Within r2SCAN+U, monoclinic BaCr(AsO4)2 (#12) is found to have a formation energy of -2.0 eV per atom.

monoclinic GdY3(PO4)4 (#8) was studied in r2SCAN shifted to the HSE06 gap, where its refractive index at 589 nm (at 41° from c) equals 1.67, its refractive index at 589 nm (along b) equals 1.67 and its refractive index at 589 nm (at 49° from a) equals 1.74.